Calculated properties

## CoRuPd4Al6 (space group I4/mmm)
PBEsol+DMFT results
largest screened d-shell local moment in the paramagnetic phase: 0.095 Bohr magnetons
max. d-shell μ_inst: 1.341 Bohr magnetons
m*/m_band: 1.080

## CaNiSi2 (space group R3m)
HSE results
heat of formation: -0.52 eV/atom

## Ti3CN2 (space group Cm)
r²SCAN results
remark: doubtful
ρ(300 K): 169.4 micro-ohm cm

## Ba2SrTiSn2O9 (space group P-3m1)
HSE results
C33: 311.9 GPa
C44: 104.0 GPa
maximum zone-centre vibrational frequency of the computational cell: 794.4 cm⁻¹
ν (Hill average): 0.243
speed of sound (longitudinal, polycrystalline): 6.872 km/s
transverse sound velocity vt of the polycrystalline aggregate: 4.006 km/s

## Na3AgCl3Br (space group Pm-3m)
r²SCAN+D3(BJ)-ATM results
εs: 7.4

## BiPTe2S (space group P2/m)
MS1 results
remark: doubtful: it includes the strain energy of another functional's geometry
heat of formation: 0.06 eV/atom

## elemental tantalum (space group Im-3m), shear strain of +4.5% between the [110] and [001] directions
DFT-LDA results
N(E) within ~0.2 eV of EF: 1.346 states/eV per atom
mean Fermi speed: 6.073 10⁵ m/s
unscreened plasma energy averaged over polarisation directions: 9.412 eV
ρ × λ (directional average): 3.953 10⁻¹⁶ Ω m²
shear stress τ: 3.306 GPa
observed: unstrained Ta (Im-3m): plasma energy 6.2 eV

## kawazulite (Bi2Te2Se), uniaxial strain ε = +1.5% along [1-100]
HSE06+D3(BJ) results
average volume per atom: 30.7 Å³/atom

## tetrachloroplumbane (space group C2/c)
evGW@r²SCAN results
computed minimum direct band gap: 4.666 eV

## FeRhAl2 (space group P4/mmm)
r²SCAN results
heat of formation: -0.65 eV/atom

## Cs2RbMg3H9 (space group R-3m), uniaxial strain ε = -2% along [11-20]
HSE results
computed bandgap: 3.84 eV

## Ti5Si (space group R32)
SevenNet-0 (machine-learned potential) results
lowest zone-centre optic mode frequency (negative when imaginary): 63.04 cm⁻¹